DFT results

1. a free-standing (001) film of 6 cation layers cut from antipolar orthorhombic (Pbca) HfO2, indexed on a 10.0 × 5.2 × 5.0 Å cell, at +3% biaxial strain, bare: one-shot HSE06 on r2SCAN+rVV10 orbitals and geometries (remark: not checked against measurements; the k-mesh can miss a band edge) electron affinity measured from the bulk EC to the mean of the two surface vacuum levels 3.20 eV